Calculated properties

Q: What does r²SCAN+rVV10 give for SiH2I2 adsorbed on hydroxylated β-Ga2O3(010), with 5.8 terminal OH and 5.8 bridging OH per nm² (coverage 0.73 per nm², intact) (remark: at best metastable, as a reacted form is lower in r2SCAN+rVV10)?
A: The closest H···I hydrogen-bonding contact, surface O-H as donor is 2.81 angstrom, the largest change in iodine-silicon bond length on adsorption is 0.019 angstrom and the largest change in silicon-hydrogen bond length on adsorption is -0.006 angstrom.